r²SCAN+rVV10 gives a surface N atom (bonded to 2 H and Si, and to Si of the adsorbate; level with the adsorbate-free surface's top heavy atom) beside intact adsorbed SiF4 on β-Si3N4 (0001) with surface densities of 6.0 nm⁻² for NH2 and 6.0 nm⁻² for NH (0.67 nm⁻² coverage) a r(N-H) of 1.02 Å, a r(N-Si) of 1.83 Å and a d(N–Si_ads) of 1.87 Å.